Calculated properties

* CH3CH(CH2)NCCH3 adsorbed on Co/Si-terminated CoSi2(110): rev-vdW-DF2 shortest bond from adsorbate C to surface Si 1.94 Å, shortest bond from adsorbate N to surface Si 1.83 Å, shortest bond from adsorbate C to surface Co 1.88 Å, longest C-C bond length within the adsorbate 1.53 Å, longest C-N bond length within the adsorbate 1.47 Å
* CH₃NC(CH₃)NCH₂ on the (101̄5) surface of ruthenium precovered with 17.7 silicon atoms per nm², 1.35 nm² cell: rev-vdW-DF2 (remark: an adsorbed state may be short-lived; the layer is metastable) shortest bond from adsorbate C to surface Si 1.99 Å, shortest bond from adsorbate N to surface Si 1.82 Å, longest C-N bond length within the adsorbate 1.48 Å, C-C bond length within the adsorbate 1.50 Å
* CpH adsorbed on Si-terminated NiSi2(111) precovered with 15.6 Si per nm², 1.15 nm² cell: rev-vdW-DF2 (remark: the surface itself rearranges; the layer rearranges into a lower form than its reference) shortest bond from adsorbate C to surface Si 1.95 Å, longest C-C bond length within the adsorbate 1.55 Å